When Ag₂SnSeTe₂ in Cmc2₁, #36 is calculated with HSE06, the calculated VBM–CBM gap is 0.6 eV.